Simulation summary

* Sr$_5$Mn$_2$CrO$_{10}$ (space group I4/mmm): PBE+U V/N 13.9 Å^3/atom
* ZrGeSiN4 (space group I212121): DFT-PBEsol mass density 5.313 g/cm3, average nearest-neighbor distance 1.813 Å, length of lattice vector a 5.973 Å, length of lattice vector b 7.085 Å, c 7.324 Å, Zr-site bond length averaged over the 4 nearest neighbours 2.126 Å